Calculated properties

Formula, Case, Theory, Remark, log10 of the rate constant in s⁻¹ at 400 °C, log10 of the rate constant in s⁻¹ at 600 °C, log10 of the rate constant in s⁻¹ at 800 °C, log10 of the rate constant in s⁻¹ at 1000 °C
Si(001)-(2×1):H at an in-plane strain of +1.5%, "reaction H* + H* → H2(g) (recombinative desorption) with one atom from each of two neighbouring top atoms that aren't dimerised (SiH-H and SiH-H), 2.44 nm² cell", transition-state theory on rev-vdW-DF2//r²SCAN+rVV10, r2SCAN+rVV10 missed its lab check on barriers; a lower path may exist, -4.0, 0.5, 3.3, 5.3